DFT results

A (10-10)-oriented surface of Zr5Sn3Si in P63/mcm (top layer Sn, then Zr) was studied in DFT (r2SCAN), where its work function equals 4.31 eV.

Within r²SCAN+U, a (10-1)-oriented surface of AgCrF4 in P21/c (top layer F, then F and AgCr) is found to have a surface energy of 0.72 J/m2.

Within r²SCAN+rVV10, the (10-17) surface of BiSiTe3 in R-3 (ending in Te over Te (out of SiTe), Si (out of SiTe), BiTe and Te, from the bulk band edges) is found to have an ionization potential of 5.04 eV.

Within DFT (r2SCAN), a (101)-oriented surface of MnCoGe in Pnma (top layer Ge, then Mn) is found to have an outer atoms move out from slab middle (Ge) of 0.06 Å.

A substitutional Al impurity at the Mg site (AlMg) in MgBeSn2P4 in I-4 (at the allowed chemical potentials that minimize its formation energy) was studied in r²SCAN with HSE06 band edges, where its formation energy with Fermi level in mid gap equals 0.02 eV.

Within DFT (r2SCAN), a (101)-oriented surface of NbPd6Au in P4/mmm (top layer half a plane of PdAu, then 2 Pd) is found to have a surface energy of 1.93 J/m2.

Within r²SCAN with HSE06 band edges, a N vacancy (VN) in Sr3BN3 in P4/mmm (growth environment most conducive to this defect, lattice site 1c (0.5, 0.5, 0)) (remark: further charges may be stable) is found to have a formation energy with Fermi level at valence band top (charge +2) of -1.26 eV, a formation energy with Fermi level at valence band top (charge +1) of -0.35 eV and a formation energy with Fermi level at valence band top (charge 0) of 0.97 eV.

A Te interstitial (Te_i) in Mg3TeO6 in R3 was studied in r²SCAN with HSE06 band edges (remark: further charges may be stable), where its transition level above valence band (+4/+3) equals 2.41 eV, its transition level below conduction band (+4/+3) equals 2.63 eV, its transition level above valence band (+3/+2) equals 3.48 eV and its transition level below conduction band (+3/+2) equals 1.56 eV.

CrF3 in R-3c was studied in r²SCAN+U, where its formation energy equals -3.04 eV/atom. When it is measured, the formation enthalpy is -265.2 kcal/mol (298 K).

Within DFT (r2SCAN), a (001)-oriented surface of SrCaCu(PO4)2 in P-1 (top layer Sr, then 2 O, from the bulk band edges) is found to have an electron affinity of 3.50 eV.

A defect pair of a substitutional Al impurity at the Sc site and a substitutional N impurity at the O site (AlSc–NO) in bixbyite Sc2O3 was studied in hybrid DFT (HSE06) (remark: Al_Sc–N_O(+5) can rearrange into a lower defect; the host may rearrange around Al_Sc–N_O(+5); shallow levels aren't counted), where its highest stable charge equals 5 e.

Within r²SCAN+U+rVV10, FeO(OH) in Cmc21 is found to have a calculated layer band gap of 2.39 eV and a calculated layer least direct gap of 2.48 eV.

Within r²SCAN with HSE06 band edges, Al on Ge's site in Ge2SiO6 in C2/c (remark: further charges may be stable) is found to have an emission width at 300 K (electron capture at charge 0) of 0.83 eV.

A (010)-oriented surface of β-SeO2 (top layer O, then SeO) was studied in r²SCAN+rVV10, where its calculated gap at face equals 4.15 eV.

Within DFT (r2SCAN), a (010)-oriented surface of 2-MnP4 in P-1 (top layer P, then P and Mn) is found to have an outer atoms move out from slab middle (P) of -0.05 Å.

Within DFT (r2SCAN), a (041)-oriented surface of Tb2RuB6 in Pbam (top layer B, then 2 B) is found to have a tensile surface stress averaged over directions of 2.8 N/m.

Within r²SCAN+U, a (100)-oriented surface of CoSn2O5 in Cmcm (top layer half a plane of CoSn2O5, then CoSn2O5, from the bulk band edges) is found to have an ionization potential of 5.84 eV.

Si as a dilute alloying solute in EuOI in P4/nmm was studied in r²SCAN+rVV10 (remark: it replaces Eu), where its heat of solution at saturation equals 1.71 eV and its change of volume equals -6.2 Å³ per solute atom.

Cl on S's site in Tl3SbS3 in R3m was studied in r²SCAN+rVV10 with HSE06 band edges, where its emission width at 300 K (hole capture at charge 0) equals 0.37 eV.

Within DFT (r2SCAN), a (103)-oriented surface of Sr2RhO4 in I4/mmm (top layer half a plane of O, then Sr) is found to have a surface energy of 1.43 J/m2.

Within r²SCAN with HSE06 band edges, H at an interstitial site (H_i) in rutile SnO2 (at the allowed chemical potentials that minimize its formation energy) is found to have a formation energy with Fermi level in mid gap of -0.45 eV.

Within DFT (r2SCAN), a (110)-oriented surface of stannite-type Cu2ZnSnS4 (top layer Cu2S2, then ZnSnS2, from the bulk band edges) is found to have an electron affinity of 5.36 eV.

Antisite W on the Mg sublattice (WMg) in Mg3WN4 in Pmn21 (site multiplicity 4, Wyckoff letter b, coordinates 0.25, 0.33, 0.5) was studied in r²SCAN with HSE06 band edges, where its unpaired electrons (charge +4) equals 0.00, its unpaired electrons (charge +3) equals 1, its unpaired electrons (charge +2) equals 2, its unpaired electrons (charge +1) equals 1, its unpaired electrons (charge 0) equals 0.00 and its unpaired electrons (charge -1) equals 1.

A (001)-oriented surface of double perovskite La2ZnTiO6 (top layer half a plane of La2O2, then 2 O, ZnTi, 2 O and La2O2, from the bulk band edges) was studied in hybrid DFT (HSE06), where its electron affinity equals 1.32 eV.